Computed values

We ran PBEsol on a CuInP2S6-type monolayer of CuInP2S6 (at +4% biaxial strain, in a form with the mobile ion in the middle plane, moved towards the phosphorus, on the polar form's lattice) (remark: not checked against measurements) and found that its relative energy with respect to the polar structure is 282.57 meV per 10-atom cell.

When a CuInP2S6-type monolayer of CuInP2Se6 (in a form that is antipolar, with alternate rows of cells reversed, on the polar form's lattice) is calculated with PBEsol (remark: not checked against measurements), the relative energy with respect to the polar structure is 6.9 meV per 10-atom cell.